Task: estimate the r²SCAN result for Ag migration by the interstitial mechanism in BN in P63/mmc (hexagonal, charge 0, unpaired electrons: 1).
Answer: migration barrier within the (0 0 1) plane 0.08 eV

Task: estimate the r²SCAN result for Sn_i migration in zinc-blende aluminum arsenide (charge state +2).
Answer: three-dimensional migration energy 0.97 eV

Q: What does RPA+ on r2SCAN's orbitals give for Sn_i migration in zinc-blende gallium arsenide (charge state +2)?
A: The three-dimensional diffusion barrier is 1.18 eV.

Task: estimate the RPA+ on r2SCAN's orbitals result for Pd migration by the interstitial mechanism in SiGe (ordered zinc-blende, charge 0).
Answer: three-dimensional diffusion barrier 0.25 eV

Q: What does HSE give for migration of the B_Y–Vac_Y pair in rhombohedral yttrium oxyfluoride (charge state -3) (remark: The lowest form's or the saddle's largest moves, in the smaller cell and then in HSE06, add up to over 0.8 Å, so HSE06's value is less sure)?
A: The migration barrier within the (0 0 1) plane is 2.74 eV.

Q: What does r²SCAN give for Mg migration by the interstitial mechanism in InP in F-43m (zinc-blende, charge +2)?
A: The three-dimensional migration energy is 1.01 eV.

Q: What does RPA+ on HSE06's orbitals give for Al_i migration in zinc-blende gallium phosphide (charge state +1)?
A: The three-dimensional diffusion barrier is 1.33 eV.

Task: estimate the r²SCAN result for F_i migration in corundum aluminum oxide (charge state -1) (remark: this method missed its lab check).
Answer: three-dimensional diffusion barrier 2.41 eV

Q: What does r2SCAN on a learned potential's paths give for Sr migration by the interstitial mechanism in SrAl2O4 in P21 (charge: 2, path: the easiest)?
A: The migration energy ΔE_m is 1.27 eV.

Task: estimate the r²SCAN result for Ti_i migration in rhombohedral LAO (charge state +2) (remark: At the highest saddle the closed shell isn't the lowest electronic state; If the spin changes on the way, to 2 unpaired electrons, the barrier in r2SCAN could be as low as 0.64 eV; If the spin changes on the way, to 2 unpaired electrons, the barrier in HSE06 could be as low as 0.59 eV).
Answer: migration energy (E_m) parallel to [1 2 -1] 1.18 eV and three-dimensional diffusion barrier (upper limit) 1.22 eV

Q: What does r²SCAN give for Cr_i migration in zinc-blende ZnSe (charge state +2, unpaired electrons: 4)?
A: The three-dimensional migration energy is 0.66 eV.

Q: What does r²SCAN give for Au_i migration in α-quartz silica (charge state -1) (remark: this method missed its lab check)?
A: The energy barrier to migration along [0 0 1] is 0.38 eV.

Task: estimate the RPA+ on HSE06's orbitals result for migration of the Y_Ga–Vac_Ga pair in β-gallium(III) oxide (charge state -3) (remark: r2SCAN's barrier changed by +0.34 eV from the smaller supercell to the larger, so it may not be converged in the cell's size; In r2SCAN a form with the empty site further from the guest, or the host further rearranged, lies up to 0.2 eV below the lowest compact form; r2SCAN's value in the smaller cell, where this and the later corrections are taken, differs from the larger cell's by 0.34 eV; this method missed its lab check).
Answer: energy barrier to migration along [0 1 0] 1.85 eV

Task: estimate the HSE result for H_i migration in zircon-type ZrSiO4 (charge state -1).
Answer: three-dimensional migration energy 0.41 eV

Task: estimate the r²SCAN result for P_i migration in zircon-type hafnium silicate (charge state +5) (remark: r2SCAN's barrier changed by -0.31 eV from the smaller supercell to the larger, so it may not be converged in the cell's size; In r2SCAN a form with the displaced host atom further from the guest, or the host further rearranged, lies up to 0.6 eV below the lowest compact form).
Answer: migration energy (E_m) parallel to [0 0 1] 1.45 eV and three-dimensional diffusion barrier (upper limit) 1.60 eV

Q: What does HSE give for Pd_i migration in monoclinic hafnia (charge state 0)?
A: The migration barrier within the (1 0 0) plane is 2.50 eV.

Task: estimate the r²SCAN result for migration of the Sc_Y–Vac_Y pair in bixbyite yttria (charge state -3).
Answer: three-dimensional migration energy 2.70 eV and highest transition state energy for dopant hopping 2.70 eV

Task: estimate the r²SCAN result for vacancy-mediated nitrogen self-diffusion in wurtzite gallium nitride (charge state +3) (remark: not checked against measurements).
Answer: energy barrier of the second-shortest elementary jump (3.18 Å) 2.53 eV

Task: estimate the HSE result for migration of the Na_Cd–Vac_Cd pair in zinc-blende cadmium telluride (charge state -3) (remark: The guest and the vacancy have formal charges of one sign, so they may repel, and be kept together only by the definition; In r2SCAN a form with the empty site further from the guest, or the host further rearranged, lies up to 0.2 eV below the lowest compact form).
Answer: three-dimensional migration energy 1.01 eV

Q: What does r2SCAN+rVV10 on a learned potential's paths give for vacancy-mediated strontium self-diffusion in orthorhombic Sr3As4 in Fdd2, no. 43 (path: the easiest)?
A: The migration energy ΔE_m is 1.06 eV.

Task: estimate the r2SCAN on a learned potential's paths result for Sn_i migration in monoclinic Sn3GeO5 in P2_1, no. 4 (ion charge: 2, path: the easiest).
Answer: migration energy ΔE_m 0.31 eV

Task: estimate the HSE result for Pt_i migration in 3C-silicon carbide (charge state +2) (remark: r2SCAN's value in the smaller cell, where this and the later corrections are taken, differs from the larger cell's by 0.27 eV; this method missed its lab check).
Answer: three-dimensional diffusion barrier 2.11 eV

Task: estimate the RPA+ on HSE06's orbitals result for Ni_i migration in fluorite-type calcium fluoride (charge state +2, unpaired electrons: 2) (remark: r2SCAN's value in the smaller cell, where this and the later corrections are taken, differs from the larger cell's by 0.29 eV; this method missed its lab check).
Answer: three-dimensional diffusion barrier 2.19 eV

Q: What does CCSD(T) embedded in RPA+ give for Br_i migration in zinc-blende ZnS (charge state +1) (remark: this method missed its lab check)?
A: The three-dimensional diffusion barrier is 0.85 eV.